DFT results

HSE06 gives Cs2K2Zn4Sb3P (space group Cm) (+0.8% uniaxial strain along [001]) a longest distance from Cs to its first shell of neighbours of 4.554 Å and a mean transverse strain of -0.151 %.
HSE06 predicts that Cs4 Ir1 S4 (space group C2/m) (-1.5% uniaxial deformation along [100]) (remark: not the ground state) has a longest distance from Cs to its first shell of neighbours of 4.053 Å and a mean transverse strain of 0.738 %.
HSE06 predicts that Cs2 Ni1 Rh2 S4 (space group Cmme) has a longest distance from Cs to its first shell of neighbours of 4.118 Å.
r²SCAN predicts that As1 Ca4 Cs4 P1 Sb2 (space group Aem2) (under an applied pressure of 3 GPa) has a longest distance from Cs to its first shell of neighbours of 4.600 Å and a change in volume of -10.97 %.
r²SCAN predicts that Cs2 Te3 (space group Cmc21) (-2% uniaxial deformation along [100]) has a longest distance from Cs to its first shell of neighbours of 4.181 Å and a mean transverse strain of 0.602 %.
HSE06 predicts that Cs3NaTe4 (space group Immm) (-1.6% uniaxial strain along [001]) has a longest distance from Cs to its first shell of neighbours of 4.437 Å and a mean transverse strain of 0.530 %.
HSE06 predicts that Cs1 Hg1 Se3 Y1 (space group Cmcm) (+1.5% uniaxial deformation along [010]) has a longest distance from Cs to its first shell of neighbours of 4.264 Å and a mean transverse strain of -0.189 %.
PBEsol predicts that Br5 Cs2 Li2 Na1 (space group P1) (+3% uniaxial deformation along [100]) has a longest distance from Cs to its first shell of neighbours of 3.838 Å and a mean transverse strain of -0.697 %.